## In4GaAs5 (space group R3m)
r2SCAN+rVV10 results
shear elastic modulus: 31 GPa
elastic modulus (E): 79 GPa

## Ir19Al16Si26 (space group C2)
r²SCAN results
shear elastic modulus: 73 GPa
elastic modulus (E): 193 GPa

## LaPd3Au2 (space group P6/mmm)
r²SCAN results
shear elastic modulus: 49 GPa
elastic modulus (E): 132 GPa

## Mg2Nb2C (space group P-3m1)
r²SCAN results
shear elastic modulus: 63 GPa
elastic modulus (E): 156 GPa

## Y4Zr5W2C8 (space group C2/m)
r²SCAN results
shear elastic modulus: 93 GPa
elastic modulus (E): 230 GPa

## Ti4O5 (space group I4/m)
PBEsol results
shear elastic modulus: 93 GPa
elastic modulus (E): 244 GPa

## Na2La2AlV2O10 (space group I4/mmm)
r²SCAN results
shear elastic modulus: 79 GPa
elastic modulus (E): 201 GPa

## K3Pt4Sn4 (space group I-43m)
r²SCAN results
shear elastic modulus: 29 GPa
elastic modulus (E): 76 GPa